Within PBEsol, BaMgZrSe4 (P4/nbm, No. 125) is found to have a formation energy of -1.42 eV/atom.
Within vdW-DF3-opt2, CdAg2I4 (I-42m) is found to have a formation energy of -0.62 eV/atom.
Within r²SCAN+rVV10, Ge2NiF6 (P-3, No. 147) (remark: doubtful; without LO-TO splitting) is found to have a highest Γ-point phonon frequency of 481 cm⁻¹.
ZrAl3-type Pd3In (I4/mmm) was studied in PBEsol, where its average volume per atom equals 15.6 Å3/atom.